Q: What does HSE06 give for FrMnSe$_2$ (C2/c)?
A: The calculated energy gap is 1.13 eV.